Crystal & Space group & Theory & Magnetic moment per atom [μ_B/atom] \\
\hline
KNiO2 & P3121 & r2SCAN+U & 0.00 \\
La₅In₃Br & P6₃/mcm, No. 193 & DFT-r2SCAN & 0.00 \\
Eu3HF5 & Amm2 & DFT-r2SCAN & 2.33 \\
B₁₄Se₅ & C2, No. 5 & r2SCAN+rVV10 & 0.00 \\